First-principles data

GaCr2TaO8 (#65) / DFT (r2SCAN) / ρ_calc: 6.54 g cm⁻³ / ΔE vs. competing phases: 72 meV per atom / E_coh: 5.74 eV per atom / density of states at the Fermi level: 0.12 per eV per atom
Mg2Ni3Be (P63/mmc) / DFT (r2SCAN) / ρ_calc: 5.26 g cm⁻³ / ΔE vs. competing phases: 31 meV per atom / E_coh: 3.75 eV per atom / density of states at the Fermi level: 0.51 per eV per atom
TlBiSeBr2 (#62) / r2SCAN+rVV10 / ρ_calc: 6.88 g cm⁻³ / ΔE vs. competing phases: -10 meV per atom / E_coh: 2.89 eV per atom
TaNi3Al2 (#65) / DFT (r2SCAN) / ρ_calc: 8.94 g cm⁻³ / E_coh: 5.28 eV per atom / density of states at the Fermi level: 0.52 per eV per atom
S3O5F6 (#1) / r2SCAN+D4 / ρ_calc: 2.44 g cm⁻³
Cs2ScInF6 (#225) / r2SCAN+rVV10 / ρ_calc: 4.54 g cm⁻³ / ΔE vs. competing phases: 56 meV per atom / E_coh: 4.71 eV per atom
NaLi3N4 (#47) / DFT (r2SCAN) / ρ_calc: 1.92 g cm⁻³ / E_coh: 3.40 eV per atom / density of states at the Fermi level: 0.20 per eV per atom
BiCdSe2I (#12) / optB86b-vdW / ρ_calc: 6.90 g cm⁻³ / ΔE vs. competing phases: 7 meV per atom